Calculated properties

compound	case	method	remark	lower bound on log10 of the ratio of uptake rates, Ru(0001) to SiOCH, at 150 °C	upper bound on log10 of the uptake-rate ratio, Ru(0001) to SiOCH, at 150 °C
Ru(0001) (bare) versus SiOCH, represented by methylated amorphous SiO2 with 2.8 Si–CH3 and 1.4 OH per nm²	initial uptake of (2,4-dimethylpentadienyl)(ethylcyclopentadienyl)ruthenium after the inhibitor aniline (100 Pa; a layer with a one-molecule gap in each cell wherever it stays), partial pressure of the precursor: 10 Pa	transition-state theory on optB88-vdW//r2SCAN+rVV10 (no better than guessing on published processes)	r2SCAN+rVV10 missed its lab check on sticking probabilities; first steps on ideal surfaces, not a film's selectivity; one patch of a glass that a learned potential made; the limits are for a further step that takes 1 s or no time; the slab may have a lower form; this approach missed its lab check on selectivity; uptake on Ru(0001) may be too high; uptake on SiOCH is rough	7.4	8.9